DFT results

1. hydroxylated α-cristobalite SiO₂(101) with 4.9 single silanols per nm², etch step (*NH)(*O)2SiF + CH3F(g) → (*O)2SiF2···*NH(CH3) (CH3F adding across the Si-N back bond; NH in place of one of the site's O neighbours), surface area of 1.63 nm² per cell: RPBE//r2SCAN+rVV10 (remark: r2SCAN+rVV10 missed its lab check on barriers) forward activation barrier starting from the adsorbed reactant 2.78 eV, transition-state energy relative to the separated reactants 2.80 eV, reverse reaction barrier 2.39 eV
2. clean silicon (100) surface with p(2×2) ordering of buckled dimers, reaction GeH4 → GeH3* + H*, A = 1.18 nm² per cell: optB88-vdW//r2SCAN+rVV10 (remark: r2SCAN+rVV10 missed its lab check on barriers; a lower path may exist) E_TS − E_IS, with the adsorbed state as initial state (IS) 0.39 eV, transition-state energy relative to the separated reactants -0.09 eV